When Ga3Zr2 [Fdd2] (face: (1 0 0), rich: Ga) is calculated with r2SCAN+rVV10, the γ_(100) (most stable termination, Ga-rich limit) is 1.77 J/m^2.